Simulation summary

Formula & System & Method & Remark & Result \\
\hline
adsorbed RuOF on Ru(0001) & - & rev-vdW-DF2 & this method missed its lab check & adsorption energy, with more negative values meaning stronger binding -4.97 eV; ΔE$_{form}$ (ref. Ru(s), HF(g), H$_{2}$O(g), H$_{2}$(g)) 0.42 eV \\
reaction Ni(dmap)2* → Ni(CH3N(CH3)CH2C(CH3)O)(dmap)* + H* on Ni-terminated δ-Ni2Si(100) (axes b < a < c) & dmap: 1-dimethylamino-2-propoxide & optB88-vdW//rev-vdW-DF2 & this method puts whole depositions too far uphill & reaction energy at infinite separation of the adsorbed species -0.43 eV \\
In$_{2}$O$_{3}$ in the amorphous phase & O atom (bonded to 3 In; 3.95 Å from the defect) at interstitial H (charge +1; as a hydroxyl; nearest metals In at 2.6 Å, In at 2.7 Å, In at 2.8 Å, In at 2.9 Å and In at 3.1 Å) & r2SCAN & not checked against measurements; a learned potential made the glass; without the cell's charged background, about 0.2 eV higher per unit of positive charge; with the core hole its sign may differ & initial-state ΔBE(O 1s) vs. the O mean in the defect-free film -0.52 eV; change in the atom's initial-state O 1s binding energy on introducing the defect 0.07 eV \\
the gas-phase ion-pair formation e⁻ + MoCl3Br → MoCl3⁺ + Br⁻ + e⁻ & - & CCSD(T)//ωB97X-D3(BJ) & not checked against measurements; some of this molecule's thresholds have a large triples correction & thermochemical onset at 0 K 8.46 eV \\
wurtzite Al$_{0.67}$Sc$_{0.33}$N doped with 33.3% Ga on the cation sites & unstressed single-domain crystal, disorder represented by a single Sc$_{16}$Al$_{16}$Ga$_{16}$N$_{48}$ quasirandom cell & HSE06 & the same calculation in r2SCAN+rVV10 missed its lab check & piezoelectric charge constant d33 15.4 pm/V; piezoelectric charge constant d31 -5.8 pm/V; piezoelectric charge constant d15 -2.7 pm/V; effective thin-film piezoelectric constant d33,f, clamped in plane, along c 8.93 pm/V \\
single Pd atom on freestanding pristine monolayer 1H-WSe$_{2}$ & adsorbed state, 81-atom supercell of the sheet & r2SCAN+rVV10 & - & HOMO level, with the atom-side vacuum level as zero -5.22 eV; energy of the lowest unoccupied state referenced to the atom-side vacuum level -3.55 eV \\
Zn/graphene (single adatom) & - & rev-vdW-DF2 & the same calculation in r2SCAN+rVV10 missed its lab check on metal adatoms & ΔE$_{ads}$ from the free atom (negative = exothermic) -0.130 eV \\
(100)-oriented NiO with a clean surface & etch step *Ni + *OH + HCl(g) → *Ni-Cl + H2O(g) (HCl turning OH into H2O; once the site has reacted with 1 HCl), 1.38 nm² surface cell & transition-state theory on r2SCAN+rVV10 & not checked against measurements; a barrierless path may exist; no Hubbard U & common logarithm of the reaction frequency per free site in s⁻¹ at 250 °C, gas supplied at 1 Torr 2.6; common logarithm of the reaction frequency per free site in s⁻¹ at 600 °C, gas supplied at 1 Torr 2.8; log10 of the unimolecular rate constant in s⁻¹ at 25 °C, adsorbed state to transition state 2.3; log10 of the unimolecular rate constant in s⁻¹ at 250 °C, adsorbed state to transition state 6.8; log10 of the unimolecular rate constant in s⁻¹ at 600 °C, adsorbed state to transition state 9.2 \\
the gas-phase ligand exchange RhCl(CO)2 + Si2H6 → RhH(CO)2 + SiH3SiH2Cl & - & PBE0-D3(BJ)//ωB97X-D3(BJ) & not checked against measurements & ΔH$_{r}$(T = 298 K) 0.6 kJ/mol \\
gaseous Zn(O2CH) & name: (formato)zinc & ωB97M-V//ωB97X-D3(BJ) & - & Zn-centred 4s character of the orbital holding the additional electron in the structurally rearranged anion 71 %; O-centred 2p character of the orbital holding the additional electron in the structurally rearranged anion 17 %; attached-electron orbital fraction outside the space of occupied free-atom shells at the rearranged anion geometry 8 %; excess-electron orbital RMS radius, rearranged anion 2.0 Å \\
perovskite SrTiO$_{3}$:La,Al (1 La_Sr + 1 Al_Ti per 4 f.u.) & (001) film, +3% biaxial misfit strain, most stable of the configurations tested, P1 phase, pseudocubic frame with a ≤ b, mechanically clamped single domain at 0 K & LDA & the same calculation in r2SCAN+rVV10 missed its lab check; for one orientation of the dopants; the cell is polar, so this may be a frozen ferroelectric's response; r2SCAN+rVV10 missed a lab check of how strain shifts anatase's soft mode; omits the quantum motion that keeps real SrTiO3 non-polar & out-of-plane polarization change ΔP$_{⊥}$ under a field of 1 MV/cm applied in the softer sense 3.78 μC/cm2; energy-storage density W at 1 MV/cm normal to the film in the softer sense 1.89 J/cm³ \\
zirconium-doped, cation-deficient AlN, hexagonal BN-like polymorph with planarity enforced, 6.25% dopant and 2.08% compensating vacancies on cation sites & fully relaxed, single Al$_{44}$Zr$_{3}$N$_{48}$ SQS & r2SCAN+rVV10 & not checked against measurements & total energy difference with respect to the wurtzite phase 156.2 meV per formula unit \\